Calculated properties

| compound | space group | case | method | result |
|---|---|---|---|---|
| BaFe2C2 | I4/mmm | -3% biaxial strain in the (001) plane | revTPSS | calculated electronic band gap 0.00 eV |
| HgZnS2 | Pna21 | - | HSE06 hybrid DFT | heat of formation -0.61 eV/atom |